First-principles data

crystal; space group; case; functional; remark; surface energy γ [J/m2]
CoS2Cl2; C2/m; (001)-oriented surface, 13.9 Å thin film; TM; doubtful: it includes the strain energy of another functional's geometry; 0.5